the aqueous [Ca(C3H3O4)(H2O)6]⁺ ion (dodecahedral, singlet, ligand bound by 2 carboxyl O, protonated at carboxyl O; ligand, in any protonation state: malonate) was studied in ωB97M-V/SMD//B3LYP-D4 with no outer waters, where its min. WBI, Ca–O(ligand carboxyl) equals 0.05, its greatest Wiberg BO of any Ca–O(carboxy) bond equals 0.06, its Ca–O_w Wiberg bond index (min) equals 0.05 and its highest Wiberg bond index (WBI) between Ca and a coordinated water molecule equals 0.06.